Calculated properties

RuCp2 adsorbed on Ru(0001) precovered with 10.1 O per nm², slab area 1.59 × 10⁻¹⁴ cm² per cell
functional: rev-vdW-DF2
remark: this method missed its lab check on clean surfaces; includes a transfer of charge that depends on the cell, and is probably overstated
E_ads (negative if bound): -0.85 eV

EtSH adsorbed on bare α-Al2O3(0001), adsorbed without dissociation, 0.73/nm²
functional: r2SCAN+rVV10
remark: not checked against measurements
adsorption energy E_ads (negative = exothermic): -1.42 eV

W(CO)6 on clean monoclinic HfO2(-111), adsorbed without dissociation, 0.76/nm²
functional: ωB97M-V//r2SCAN+rVV10
remark: not checked against measurements
adsorption energy E_ads (negative = exothermic): -1.40 eV

MoCl5 adsorbed on Cl-precovered Mo(110) with 5.3 Cl atoms per nm², slab area 1.12 × 10⁻¹⁴ cm² per cell
functional: RPBE//rev-vdW-DF2
remark: the same calculation in rev-vdW-DF2 missed its lab check on clean surfaces; the layer rearranges into a higher form than its reference, and a lower one may exist; it may split as it lands
E_ads (negative if bound): -1.87 eV